First-principles data

r2SCAN+U predicts that CaCuO2 (C2/m) has a computed minimum direct band gap of 2.37 eV.
HSE gives FrSnAs (P63mc) a computed minimum direct band gap of 0.58 eV, a computed band-gap energy (incl. SOC) of 0.36 eV and a computed lowest direct bandgap including spin-orbit interaction of 0.44 eV.
HSE gives YSi3N5 (P212121) a computed minimum direct band gap of 5.16 eV and a computed band-gap energy (incl. SOC) of 5.14 eV.
HSE gives Rb2Ge2Se5 (C2/c) a computed minimum direct band gap of 2.57 eV and a computed band-gap energy (incl. SOC) of 2.55 eV.
HSE gives SrAg2SnSe3S (P1) a computed minimum direct band gap of 1.21 eV, a computed band-gap energy (incl. SOC) of 0.72 eV and a computed lowest direct bandgap including spin-orbit interaction of 1.21 eV.
r2SCAN+rVV10 gives ordered SnI1.5Br0.5 (P-3m1) a computed minimum direct band gap of 1.92 eV and a computed band-gap energy (incl. SOC) of 1.77 eV.
HSE predicts that MgGe2Br6 (C2/m) has a computed minimum direct band gap of 3.46 eV and a computed band-gap energy (incl. SOC) of 3.26 eV.
HSE predicts that K2Ga2Sb2O7 (P-3m1) has a computed minimum direct band gap of 4.70 eV, a computed band-gap energy (incl. SOC) of 4.42 eV and a computed lowest direct bandgap including spin-orbit interaction of 4.69 eV.
HSE gives YbMn2As2 (P-3m1) a computed minimum direct band gap of 1.48 eV.
GW (G0W0@r2SCAN) predicts that Mg3CdS4 (P-43m) has a computed minimum direct band gap of 4.55 eV, a Z_VBM of 0.78, a Z factor at the conduction band edge of 0.82, a computed band-gap energy (incl. SOC) of 4.53 eV and a computed lowest direct bandgap including spin-orbit interaction of 4.53 eV.
HSE predicts that Na2PbPuCl8 (P2/m) has a computed minimum direct band gap of 1.20 eV.
HSE predicts that Mn3GeO6 (R3) has a computed minimum direct band gap of 2.25 eV.
HSE predicts that Ba2V3F10 (C2/m) has a computed minimum direct band gap of 3.97 eV.
HSE predicts that Li2PaNpN4 (I-4m2) has a computed minimum direct band gap of 2.13 eV.
HSE predicts that LiMo2SbO8 (C2/c) has a computed minimum direct band gap of 2.83 eV, a computed band-gap energy (incl. SOC) of 2.78 eV and a computed lowest direct bandgap including spin-orbit interaction of 2.81 eV.
r2SCAN+rVV10 gives C6H6Cl5NZr (P21/c) a computed minimum direct band gap of 2.68 eV.
HSE gives Ba2PbAmO6 (P-1) a computed minimum direct band gap of 2.23 eV.
HSE predicts that layered LiCrO2 has a computed minimum direct band gap of 5.00 eV.
HSE predicts that V6O5F19 (P1) has a computed minimum direct band gap of 3.54 eV.
HSE gives Fr4KBr5 (I4/m) a computed minimum direct band gap of 5.03 eV, a computed band-gap energy (incl. SOC) of 4.79 eV and a computed lowest direct bandgap including spin-orbit interaction of 4.86 eV.
HSE gives Fr5RbH6 (C2/m) a computed minimum direct band gap of 2.87 eV, a computed band-gap energy (incl. SOC) of 2.83 eV and a computed lowest direct bandgap including spin-orbit interaction of 2.83 eV.
HSE gives Li4CoPdO6 (C2) a computed minimum direct band gap of 2.78 eV.
HSE gives C2H7CuNO6P2 (P21/c) a computed minimum direct band gap of 4.41 eV.
HSE gives C9H9ClO (Fdd2) a computed minimum direct band gap of 4.14 eV and a computed band-gap energy (incl. SOC) of 4.14 eV.